Calculated properties

Formula & Case & Theory & Remark & Binding energy of the Mo 3d5/2 photoemission line (zero at the Fermi level, calibrated using one measured line) [eV] & Mo 3d5/2 CLS relative to the substrate component [eV] & Initial-state contribution to the Mo 3d5/2 core-level shift relative to the substrate peak [eV] & Mo 3d5/2 XPS shift due to final-state effects, measured from the substrate's own peak [eV] \\
\hline
half-monolayer (2×1) phase of O in triply coordinated sites on Mo(110) & surface Mo atom (bonded to H, O and 10 Mo, and to C of the adsorbate; 1.0 Å below the adsorbate-free surface's top heavy atom) beside intact adsorbed AlEt3, coverage 0.89 per nm² & r²SCAN ΔSCF on r²SCAN+rVV10 geometries & its lab check passed, but had no case like this; at best metastable, as a reacted form is lower & 228.14 & 0.24 & 0.41 & -0.17 \\